Q: What does r²SCAN+rVV10 give for the etch step (*Si)2(*SiI)SiI + HI(g) → (*Si)(*SiI)SiI2 + *SiH (HI breaking the Si-Si back bond) on I/Si(100)-(2×1) with I-Si-Si-I dimers (computational cell spanning 1.18 nm² in the surface plane) (remark: not checked against measurements; includes the strain of a crowded layer)?
A: The adsorption energy E_ads before reaction (negative = exothermic) is -0.23 eV and the relative energy of the product (separated reactants = 0) is 1.43 eV.

Q: What does RPBE//r²SCAN+rVV10 give for the ligand transfer F* + AlCl(CH3)2 → Cl* + AlF(CH3)2, which hands Cl to a top Si atom (originally bonded to 3 O and 1 F) on a-SiO2 with 4.1 F/nm² (simulation cell with a 1.45 nm² cross-section parallel to the surface) (remark: not checked against measurements; one patch of a glass that a learned potential made)?
A: The E_ads before reaction (negative = bound) is 0.12 eV and the reaction energy ΔE = E(separated products) − E(separated reactants) is 0.31 eV.